Calculations on AlInGa₂O₆ (space group No. 146) with MACE-MPA-0 (machine-learned potential) yield a Debye temperature from elastic wave velocities of 564.8 K.

Calculations on the neutral Te vacancy in orthorhombic BeGeCTe (space group I2<sub>1</sub>2<sub>1</sub>2<sub>1</sub>, #24) (under +3% of biaxial strain in the (010) plane (on the ordered crystal's own axes), 32-atom cell, from the pure elements) with DFT-PBEsol yield a ΔE<sub>f</sub> of 0.49 eV.

Calculations on the orthorhombic cadmium diphosphide (010) surface (space group Pna2<sub>1</sub>, #33) (11.0 Å film) with DFT-r2SCAN yield an ionization energy of 4.93 eV.

With r2SCAN+D3(BJ), we obtain for the (10-10) surface of 4H-Ge (space group P63/mmc) (6.9 Å film, hydrogen-capped) a calculated minimum direct band gap of 1.350 eV.

Calculations on a neutral P-on-Ga antisite (site 2 of 3) in Ga3BP3Sb (space group P3m1) (32-atom cell) with DFT-PBE yield a density of states within about 0.4 eV of the Fermi energy of 0.221 states/eV per atom.

With TPSS, we obtain for rock-salt indium nitride (space group Fm-3m, #225) (remark: doubtful) a density of states within about 0.4 eV of the Fermi energy of 0.024 states/eV per atom.

With DFT (LDA), we obtain for trigonal Sr<sub>2</sub>Br<sub>2</sub>ClI (space group P3m1, #156) an electron band mass of 0.41 mₑ.

With DFT-PBE, we obtain for rhombohedral InAlCTe (space group R3m, #160) an electron band mass of 0.09 mₑ.

With DFT-PBEsol, we obtain for Ni at the Cu position in CuAu-type copper indium sulfide (1 in 8) a total spin magnetic moment of the cell of 1.048 Bohr magnetons and a highest spin magnetic moment among all atomic sites of 0.604 Bohr magnetons.

With MS2, we obtain for cubic Hf<sub>4</sub>CN<sub>3</sub> (space group Pm-3m, #221) a density of states within about 0.4 eV of the Fermi energy of 0.273 states/eV per atom.

With PET-MAD-S 1.6 (machine-learned potential), we obtain for rhombohedral Ga<sub>13</sub>C<sub>2</sub> (space group R-3m, #166) a lowest Γ-point phonon frequency excluding acoustic modes (imaginary reported as negative) of 72.99 cm-1.

With MACE-MPA-0+D3(BJ) (machine-learned potential), we obtain for Hf2N2ClBr (space group R3m) an E<sub>f</sub> of -2.01 eV/atom.

With PBE+D3, we obtain for Cd5STe4 (space group Imm2) (remark: doubtful: it includes the strain energy of another functional's geometry) an E<sub>f</sub> of -0.47 eV/atom.

With DFT-PBEsol, we obtain for B2 LiMg a bulk modulus B<sub>0</sub> of 27 GPa.

Calculations on cubic cadmium selenide (space group Fm-3m, #225) with DFT-PBE yield an isotropic shear modulus μ (Hill approximation) of 27.68 GPa, a Young's modulus (Voigt–Reuss–Hill average) of 72.15 GPa, an elastic tensor component C<sub>11</sub> of 104.2 GPa, an elastic tensor component C<sub>12</sub> of 39.47 GPa, an elastic tensor component C<sub>44</sub> of 24.95 GPa and a VRH Poisson's ratio of 0.303. In experiments on CdSe (P63mc), the shear modulus is 15 GPa (polycrystal, 298 K), the Young's modulus is 42 GPa and the Poisson's ratio is 0.37.

With BLYP, we obtain for Ga substituting for Sn in SnGe (space group R-3m) (1 in 14) a density of states within about 0.4 eV of the Fermi energy of 0.211 states/eV per atom.